Simulation summary

| Compound | Space group | Case | Theory | Remark | Result |
|---|---|---|---|---|---|
| (010)-oriented monoclinic CaAg<sub>2</sub>ZnF<sub>8</sub> surface | C2/m | d<sub>slab</sub> = 3.4 Å | r2SCAN meta-GGA | - | average nearest-neighbour interatomic distance 2.056 angstrom; geometric slab thickness excluding atomic radii 2.450 angstrom; minimum atomic pair distance r<sub>min</sub> 1.936 angstrom |
| hP12-tungsten diboride | P6<sub>3</sub>/mmc | Ga<sub>B</sub> defect (site 1 of 3), doped with 12.5% gallium | r2SCAN meta-GGA | doubtful | doped-site bond distance d<sub>avg</sub>, averaged over the 3 nearest neighbours 2.123 angstrom |
| monoclinic Cs<sub>3</sub>RbPd<sub>2</sub>Se<sub>4</sub> | Cm | - | HSE06 hybrid DFT | - | E<sub>f</sub> -1.0 eV atom⁻¹ |
| MgNiAu6 | P4/mmm | - | DFT (PBEsol) | - | density of electronic states g(E) within roughly 0.4 eV on either side of the Fermi level 0.486 states/eV per atom |
| orthorhombic ScAgSe<sub>2</sub> | P2<sub>1</sub>2<sub>1</sub>2<sub>1</sub> | - | HSE06 hybrid DFT | - | computed min. direct gap 1.729 eV |
| orthorhombic LaTa<sub>2</sub>N<sub>4</sub> | Cmcm | Hf<sub>La</sub> defect, 1-in-6 replacement | BEEF-vdW | - | density of electronic states g(E) within roughly 0.4 eV on either side of the Fermi level 0.188 states/eV per atom |
| (100)-oriented orthorhombic HfRuSi surface | Pnma | d<sub>slab</sub> = 9.5 Å | r2SCAN meta-GGA | - | vacuum work function 4.8 eV |
| orthorhombic Ag<sub>3</sub>NbS<sub>2</sub>Se<sub>2</sub> | Cmm2 | - | HSE06 hybrid DFT | - | computed widest gap in the density of states around E<sub>F</sub> 2.332 eV; computed energy of the lowest unoccupied state relative to the highest occupied state 2.332 eV |
| (010)-oriented monoclinic AgGa<sub>2</sub>Al<sub>3</sub> surface | C2/m | d<sub>slab</sub> = 8.7 Å | mBEEF | doubtful: it includes the strain energy of another functional's geometry | surface energy σ 0.8 J/m^2 |
| 1T-HfTe2 | P-3m1 | Mg substituting for Hf, 25% Mg | r2SCAN+rVV10 | - | density of electronic states g(E) within roughly 0.4 eV on either side of the Fermi level 0.453 states/eV per atom |
| TiTa2VSi8 | C2 | neutral Si vacancy (next to 2 Si, 2 Ti and 2 V), 36-atom cell, from the pure elements | HSE06 hybrid DFT | doubtful: it includes the strain energy of another functional's geometry | defect formation enthalpy ΔH<sub>f</sub> -1.0 eV |
| V5Pd | C2/m | (100) surface, 13.3 Å film | SevenNet-l3i5 (machine-learned potential) | - | surface energy σ 2.9 J/m^2 |